Simulation summary

transition-state theory with Eckart tunneling on PW6B95-D3(BJ)//ωB97X-D3(BJ) gives the gas-phase abstraction Ru(PhEt)(chd) + H → Ru(cyclo[CH2CHCHCHCHCH])(PhEt) + H2 (PhEt: ethylbenzene, chd: 1,3-cyclohexadiene) (remark: not checked against measurements) a log10 of the rate constant in cm³ molecule⁻¹ s⁻¹ (100 °C, high-pressure limit) of -11.7, a log10 of the rate constant in cm³ molecule⁻¹ s⁻¹ (200 °C, high-pressure limit) of -11.6, a log10 of the rate constant in cm³ molecule⁻¹ s⁻¹ (300 °C, high-pressure limit) of -11.4 and a log10 of the rate constant in cm³ molecule⁻¹ s⁻¹ (400 °C, high-pressure limit) of -11.3. harmonic transition-state theory on rev-vdW-DF2 predicts that the reaction Ru(cymene)(tmm)* → Ru(cyclo[C(C(CH3)2)CHCHC(CH3)CHCH])(tmm)* + H* on Ru(0001) precovered with 5.0 H per nm² (1.59 nm² cell, cymene: p-cymene, tmm: trimethylenemethane) (remark: this method missed its lab check on clean surfaces' barriers; the search may have missed a lower arrangement of the layer; may be too fast, as any rise to the separated fragments isn't counted) has a log10 of the forward rate constant in s⁻¹ (200 °C) of 12.2, a log10 of the forward rate constant in s⁻¹ (300 °C) of 12.3 and a log10 of the forward rate constant in s⁻¹ (400 °C) of 12.4. HSE06 hybrid DFT predicts that a W_C center in 4H-SiC (Wyckoff position 2b, coordinated by 4 Si at an average distance of 1.88 Å, chemical potentials referenced to the elemental phases (Δμi = 0)) (remark: a hybrid suits this metal reservoir poorly; not checked against measurements) has a formation energy with Fermi level at valence band top (charge -1) of 12.19 eV. LAK on r2SCAN geometries gives an O atom (bonded to 3 Ga; 3.80 Å from the defect) at interstitial H (charge -1; as H on metal; nearest metals Ga at 1.7 Å, Ga at 2.0 Å, Ga at 2.2 Å, Ga at 2.7 Å and Ga at 2.9 Å) in amorphous Ga-Zn oxide (Ga:Zn = 5:1) (remark: such values missed their lab check; a learned potential made the glass; usually not the lowest form at this charge) a quadrupole coupling C_Q of ¹⁷O of 5.29 MHz. LAK on r2SCAN geometries gives an O atom (bonded to 2 Ga; 2.95 Å from the defect) at interstitial H (charge -1; as H on metal; nearest metals Ga at 1.5 Å, Zn at 2.6 Å, Ga at 3.0 Å, Ga at 3.0 Å and Ga at 3.1 Å) in amorphous oxide with a metal composition of In:Ga:Zn = 1:3:2 (remark: such values missed their lab check; a learned potential made the glass; usually not the lowest form at this charge; the sign means little, as η is near 1) a quadrupole coupling C_Q of ¹⁷O of -4.98 MHz. r2SCAN+rVV10 predicts that AlMe2Cl adsorbed on bare WC(0001), ending in W (adsorbed without dissociation, 1.14/nm²) (remark: at best metastable, as a reacted form is lower in r2SCAN+rVV10) has a shortest bond from adsorbate Al to surface W of 2.71 Å, a shortest bond from adsorbate C to surface W of 2.68 Å, a shortest bond from adsorbate Cl to surface W of 2.66 Å, a largest change in Al-Cl bond length on adsorption of 0.100 Å, a largest change in Al-C bond length on adsorption of 0.044 Å and a largest change in C-H bond length on adsorption of 0.019 Å. HSE06 hybrid DFT gives Hf6NiSb2 [P-62m] (at the r2SCAN equilibrium geometry) a ballistic conductance per area (across the (0001) plane) of 0.762 ×10¹⁵ S/m², a ballistic conductance per area (across the (10-10) plane) of 0.130 ×10¹⁵ S/m², a ballistic conductance per area (across the (11-20) plane) of 0.129 ×10¹⁵ S/m² and a ballistic conductance per area (across the (10-11) plane) of 0.671 ×10¹⁵ S/m². transition-state theory on optB88-vdW//r2SCAN+rVV10 gives isopropoxodimethylaluminium adsorbed on a full inhibitor layer of acetylacetone (enol) (bound by Hacac → C5H7O2* + ½ H2; 2.7 per nm²) on bare W(110) (1.48 nm² cell, gas at 10 Pa) (remark: not checked against measurements; with estimated vibrations) a log10 of the equilibrium fractional coverage by the intact molecule, ignoring reactions (250 °C) of -7.6. r2SCAN meta-GGA predicts that N-doped amorphous In-Zn-O (one N_O, In:Zn = 1:2) (on a fourfold-coordinated O site with In neighbors at 2.11, 2.13, 2.26 and 2.32 Å in the defect-free host) (remark: a learned potential made the glass; not checked against measurements, and a related check on crystals missed; the RPA puts such levels lower in energy; one site in one model; includes a lasting rearrangement of the glass) has a transition level below conduction band (+1/-1) of 0.45 eV. PBEsol on rescaled r2SCAN geometries predicts that a suspended 0.75 nm diameter [100]-oriented nanowire of Cu [Fm-3m] (14 atoms per unit cell) has a density of states at the Fermi level of 0.427 states/(eV atom). r2SCAN meta-GGA predicts that an interstitial N2 molecule in amorphous In-Ga-Zn oxide (In:Ga:Zn = 2:1:3) (charge 0, as an N2 molecule, with N bonded to no metal, and N bonded to Zn at 2.48 Å) (remark: a learned potential made the glass) has a N-N bond length of 1.098 Å, a highest harmonic wavenumber of the defect's atoms, with the host held of 2337 cm-1 and a mean Bader charge of that N of -0.07 e. optB88-vdW//rev-vdW-DF2 gives the reaction Mo(N(CH3)2)4(g) + 2 CH3CH(CH3)OH(g) → Mo(s) + 2 CH3C(CH3)O(g) + 4 HN(CH3)2(g) (remark: this method missed its lab check, putting depositions too far uphill) an electronic reaction energy of 0.07 eV, a reaction free energy with each gas at 1 bar (200 °C) of -2.43 eV, a reaction free energy with each gas at 1 bar (300 °C) of -2.92 eV and a reaction free energy with each gas at 1 bar (400 °C) of -3.41 eV. PBEsol on rescaled r2SCAN geometries predicts that cleavage through a sheet of La on Al sites in the (111) plane of Al [Fm-3m] (3.63 La per nm² or 1 per 4 primitive cells of the plane, neutral cell, cut between atomic planes 2.30 Å apart) (remark: not checked against measurements; the guests by themselves already part the crystal) has a change in the rigid work of separation per La atom (from the pure crystal's) of -0.25 eV, a peak traction (in rigid separation, estimated at r2SCAN's peak opening) of 8.89 GPa and a relative change in the peak traction (from the pure crystal's, estimated at r2SCAN's peak opening) of -26.8 %. DFT (PBEsol) gives a superlattice of alternating (110) layers of perovskite SrTiO3 and CaZrO3 (1/1 cation-layer stacking, stress-free) (remark: not checked against measurements) an energy relative to 0.5 perovskite SrTiO3 + 0.5 perovskite CaZrO3 of 94.9 meV per formula unit. ωB97M-V//ωB97X-D3(BJ) predicts that the gas-phase dissociative electron attachment e⁻ + ReO3H → ReO2H + O⁻ (remark: not checked against measurements; a ground state's spin is unsure) has a thermochemical threshold energy at 0 K of 5.01 eV. optB88-vdW//r2SCAN+rVV10 predicts that the reaction O-H* + SiH2(NEt2)2 → O-SiH(NEt2)2* + H2 (SiH2(NEt2)2 = bis(diethylamino)silane) on methylated amorphous SiO2 with 2.8 × 10¹⁴ Si-CH3/cm² and 1.4 × 10¹⁴ OH/cm² (SiOCH model) (A = 1.45 nm² per cell) (remark: r2SCAN+rVV10 missed its lab check on barriers; one patch of a glass that a learned potential made; the slab may have a lower form) has an activation barrier (from the adsorbed state) of 1.58 eV and a transition-state energy (relative to the separated reactants) of 0.28 eV.